Q: What does LAK on r²SCAN geometries give for a Ga atom (bonded to 4 O; to 5 O without the defect; 2.21 Å from the defect) at an O vacancy (charge +2; the missing O was bonded to 2 Ga and 1 Zn; nearest metals Ga at 1.9 Å, Ga at 2.2 Å, Zn at 2.5 Å, Ga at 3.4 Å and Ga at 3.5 Å) in Ga-Zn-O in the amorphous phase (Ga:Zn at. ratio 2:1) (remark: such values missed their lab check; a learned potential made the glass; the sign means little, as η is near 1)?
A: The ⁷¹Ga C_Q is 19.7 MHz.